{"compound": "amorphous SiO2 with 4.1 OH per nm²", "system": "C atom (bonded to 2 H, N and C; C-N 1.46 Å, C-C 1.52 Å; one of 3 alike) of intact adsorbed Hf(NEtMe)4, coverage 0.69 per nm²", "method": "PBEsol ΔSCF on r2SCAN+rVV10 geometries", "remark": "its lab check passed, but had no case like this; one small patch, and a learned potential made the glass; the surface is metastable, as it has a lower form; at best metastable, as a reacted form is lower", "C 1s XPS binding energy referred to the vacuum level of the surface before adsorption and calibrated to a single measured peak [eV]": 290.85}
{"compound": "C vacancy with 4 N in place of 4 Si beside it near the interface of SiO2 on the polar faces of 4H-SiC", "system": "in the 4H-SiC, 3.8 Å away from interface 1 with SiO2, Si face (0001)", "method": "HISS", "remark": "one site in one model; includes a wider rearrangement of the stack; the same calculation in HSE06 missed its lab check", "E(+4/+3) − EV in terms of the 4H-SiC valence band edge [eV]": 0.20, "E(+3/+2) − EV in terms of the 4H-SiC valence band edge [eV]": 0.44, "E(+2/+1) − EV in terms of the 4H-SiC valence band edge [eV]": 1.03, "E(+1/0) − EV in terms of the 4H-SiC valence band edge [eV]": 2.30, "E(0/-1) − EV in terms of the 4H-SiC valence band edge [eV]": 3.02}
{"compound": "Hf-doped SrTiO3 perovskite (1 Hf replacing Ti per 4 f.u.)", "system": "film orientation: (111), biaxial strain: -2%, SG: P1, axes: pseudocubic, a ≤ b ≤ c", "method": "LDA", "remark": "not checked against measurements; for one orientation of the dopants; omits the quantum motion that keeps real SrTiO3 non-polar; includes local shifts around the defects", "mean polar off-centring of titanium along the a axis [Å]": 0.001, "average polar displacement of Ti along b [Å]": 0.005, "c component of the average Ti polar displacement [Å]": 0.043}
{"compound": "pristine (0001) face of beta-Si3N4", "system": "band of the symmetric Si-N stretch of N bonded to Hf and two Si (mixed with the skeletal bend at Si bonded to Cl, Hf and three N; one mode per cell) at the reacting site after the step HfCl4 → HfCl3* + Cl*, cell covering 1.5 square nanometres", "method": "r2SCAN+rVV10", "remark": "the product may have lower forms", "d_avg of the bonds involved in the stretching mode [Å]": 1.726, "axial component of the bond's Cartesian interatomic force constant [eV/Å²]": 16.5}
{"compound": "amorphous multicomponent oxide with In, Ga and Zn cations in a mole ratio of 5:1:6", "system": "In atom (bonded to 5 O at 2.03 to 2.20 Å), non-defective cell, melt-quench realization 3", "method": "HSE06 on r2SCAN geometries", "remark": "such values missed their lab check, which had only other elements; a learned potential made the glass; the sign means little, as η is near 1", "¹¹⁵In NMR quadrupolar coupling parameter C_Q [MHz]": 198}
{"compound": "the reaction cyclo[CH2CH2CHCHCH]* → CpH* + H* on Al/Ir-terminated IrAl(110)", "method": "harmonic transition-state theory on rev-vdW-DF2", "remark": "this method missed its lab check on barriers", "log10 k_fwd (s⁻¹) at 200 °C": 7.6, "log10 k_fwd (s⁻¹) at 300 °C": 8.7, "log10 k_fwd (s⁻¹) at 400 °C": 9.5, "log10(k_rev/s⁻¹) at 300 °C, per site at unit coverages": 2.0}
{"compound": "amorphous In-Ga-Zn oxide (In:Ga:Zn = 2:1:2)", "system": "O atom (bonded to 2 In and 2 Zn at 1.96 to 2.25 Å), defect-free, quenched sample 1", "method": "r2SCAN", "remark": "such values missed their lab check; a learned potential made the glass", "oxygen-17 quadrupolar coupling C_Q [MHz]": -2.80, "EFG asymmetry parameter η": 0.47}
{"compound": "gas-phase dissociative electron attachment e⁻ + AlMe(SMe) → AlMe + SMe⁻", "method": "r2SCAN-D4//ωB97X-D3(BJ)", "remark": "not checked against measurements", "thermochemical threshold at 0 K [eV]": 0.87}
{"compound": "gas-phase reaction SiCl3(CH2CH2CH3) + Si(OCH3)(OSiH3)3 → Si(OSiH3)3(OSiCl2(CH2CH2CH3)) + CH3Cl", "system": "second reactant: a molecular model of a methoxy group; surface modeled: silica", "method": "transition-state theory with Eckart tunneling on r2SCAN-D4//ωB97X-D3(BJ)", "remark": "not checked against measurements", "log10 of the bimolecular rate constant in cm³/(molecule·s) at 100 °C (high-pressure limit)": -48.1, "log10 of the bimolecular rate constant in cm³/(molecule·s) at 200 °C (high-pressure limit)": -41.6, "log10 of the bimolecular rate constant in cm³/(molecule·s) at 300 °C (high-pressure limit)": -37.3, "log10 of the bimolecular rate constant in cm³/(molecule·s) at 400 °C (high-pressure limit)": -34.2}
{"compound": "CoP2", "space_group": "P21/c", "method": "optB88-vdW//rev-vdW-DF2", "remark": "not checked against measurements", "free energy of formation from the elements (solid Co + black phosphorus) at 200 °C, harmonic approximation [eV atom⁻¹]": -0.507, "free energy of formation from the elements (solid Co + black phosphorus) at 300 °C, harmonic approximation [eV atom⁻¹]": -0.500, "free energy of formation from the elements (solid Co + black phosphorus) at 400 °C, harmonic approximation [eV atom⁻¹]": -0.492}
{"compound": "a-Ta2O5 (4.7 OH/nm²)", "system": "reaction SiMe2(NMe2)2 → SiC6H18N2(H)* (in which the surface's O-H bond parts, with what it took from the surface in brackets; SiMe2(NMe2)2 = bis(dimethylamino)dimethylsilane), cell footprint 1.27 nm²", "method": "r2SCAN+rVV10", "remark": "one patch of a glass that a learned potential made; the slab has a lower form", "length of the new N-H bond in the product [Å]": 1.05}
{"compound": "TiF* + H* → Ti* + HF* on the aluminum-terminated (110) surface of Al3Ti", "method": "harmonic transition-state theory on RPBE//rev-vdW-DF2", "remark": "a lower minimum lies just before the saddle", "log10 of the forward rate constant in s⁻¹ at 200 °C, per site at unit coverages": -10.8, "log10 of the forward rate constant in s⁻¹ at 300 °C, per site at unit coverages": -6.5, "log10 of the forward rate constant in s⁻¹ at 400 °C, per site at unit coverages": -3.5}
{"compound": "the gas-phase ion-pair formation e⁻ + AlF3(OMe2) → AlF3⁻ + Me2O⁺ + e⁻", "method": "CCSD(T)//ωB97X-D3(BJ)", "remark": "not checked against measurements", "thermochemical threshold at 0 K [eV]": 10.54}
{"compound": "α-Al2O3", "space_group": "R-3c", "system": "Se_O defect, net magnetization 0 μB (q = +4), 1 μB (q = +3)", "method": "HSE06", "remark": "it has rearranged away from the named sites; one charge is never the lowest (negative U); an unsure charge correction", "transition level (3+/4+) above Ev [eV]": 3.25, "transition level (3+/4+) below Ec [eV]": 4.87}
{"compound": "tetragonal Zr2Si", "space_group": "I4/mcm", "system": "V_Zr defect", "method": "PBEsol + transition-state theory with r2SCAN vibrations", "remark": "the same calculation in r2SCAN missed its lab check on diffusion in compounds", "base-10 logarithm of the c-axis defect diffusivity in cm²/s at 300 °C": -16.3}
{"compound": "the reaction (CH3)3CN* → CH3C(CH2)(CH3)N* + H* on Si-terminated TaSi2(10-12)", "method": "rev-vdW-DF2", "remark": "this method missed its lab check; the surface itself rearranges", "forward barrier Ea,fwd, referenced to the adsorbed reactant [eV]": 1.60}
{"compound": "MeSH adsorbed on W(110), with half a layer of O in threefold hollows (2×1)", "system": "adsorbed as the whole molecule, 0.88 per square nanometre", "method": "RPBE", "remark": "at best metastable, as a reacted form is lower in r2SCAN+rVV10", "d_min(S_ads-W_surf) [Å]": 2.49}
{"compound": "+2 charged peroxide defect (self-trapped holes) in amorphous Ga2O3", "system": "on atoms within a few Å of an O site at the VBM, initial O–Ga bond lengths 1.87, 1.98 and 2.07 Å, EF at the CBM, relative to the pristine film", "method": "r2SCAN", "remark": "a learned potential made the glass; not checked against measurements, and a related check on crystals missed; one site in one model", "formation energy at charge +2 [eV]": 3.96}
{"compound": "CH3 adsorbed on Ni-terminated δ-Ni2Si(100) (axes b < a < c)", "system": "1.05 nm² of surface per periodic cell", "method": "RPBE//rev-vdW-DF2", "remark": "not checked against measurements", "average binding energy per adsorbate at 1.0 per nm², with negative meaning bound [eV]": -1.64, "average binding energy per adsorbate at 3.8 per nm², with negative meaning bound [eV]": -1.57, "average binding energy per adsorbate at 5.7 per nm², with negative meaning bound [eV]": -1.50, "average binding energy per adsorbate at 6.7 per nm², with negative meaning bound [eV]": -1.47, "average binding energy per adsorbate at 7.6 per nm², with negative meaning bound [eV]": -1.42, "average binding energy per adsorbate at 8.6 per nm², with negative meaning bound [eV]": -1.27}
{"compound": "gas-phase dissociative electron attachment e⁻ + AsCl2(NEt2) → AsCl2 + NEt2⁻", "method": "PBE0-D3(BJ)//ωB97X-D3(BJ)", "remark": "not checked against measurements", "thermochemical threshold at 0 K [eV]": 1.85}
{"compound": "step in which adsorbed CH3C(CH2)CHC(CH3)CH2O and adsorbed O react to give adsorbed CH3C(CH)CHC(CH3)CH2O and adsorbed OH on Ru(10-11)", "method": "optB88-vdW//rev-vdW-DF2", "remark": "the same calculation in rev-vdW-DF2 missed its lab check", "energy barrier measured from the isolated adsorbed reactants [eV]": 1.30}
{"compound": "Mo2N", "space_group": "I41/amd", "system": "r2SCAN structure", "method": "r2SCAN+SOC + Boltzmann transport with a constant mean free path", "remark": "the same calculation in r2SCAN missed its lab check; the lattice has imaginary phonons at 295 K in one or more functionals", "normal Hall coefficient at 295 K (low field along a, negative for n-type conduction) [×10⁻¹⁰ m³/C]": -1.46, "low-field ordinary RH (295 K, H ∥ c) [×10⁻¹⁰ m³/C]": -1.83, "orientation-averaged normal Hall coefficient at 295 K (low field, negative for n-type conduction) [×10⁻¹⁰ m³/C]": -1.58}
{"compound": "hexagonal Hf", "space_group": "P63/mmc", "system": "cubic stacking inclusion, four layers thick, on (0001), both boundaries taken together", "method": "r2SCAN", "remark": "rough", "normal displacement across the fault (positive for expansion) [Å]": 0.20}
{"compound": "interstitial hydrogen near the interface between Si4O5N2 and Si(001)", "system": "host a-Si4O5N2, depth from interface 2: 1.9 Å, bonded neighbors: 1 N at q = +1, 1 Si at q = -1", "method": "TASK", "remark": "one site in one model; shallow levels aren't counted; its depth differs with its charge", "preferred charge state for a Fermi level at the Si valence-band edge [e]": 1, "stable charge state with the Fermi level at the conduction band minimum of Si [e]": -1}